DFT results

HISS predicts that a Si vacancy near the interface of SiO2 on the polar faces of 4H-SiC (6.4 Å into the 4H-SiC from interface 2, the C face, (000-1), of 4H-SiC against SiO2, at a site bonded to 4 C) (remark: one site in one model; the same calculation in HSE06 missed its lab check) has an effective U for charge state -2 of 0.33 eV and an effective U for charge state -3 of 0.49 eV.

HSE06 (relaxed in HSE06) predicts that interstitial O in amorphous In-Ga-Zn oxide (In:Ga:Zn = 3:1:2) (at a site where it rests at charge 0 as a peroxide ion, with O bonded to Ga at 1.92 Å, Zn at 1.98 Å, and O bonded to Ga at 2.02 Å, Ga at 2.09 Å) (remark: a learned potential made the glass; not checked against measurements, and a related check on crystals missed; one site in one model) has a correlation energy U including structural relaxation of -1.33 eV.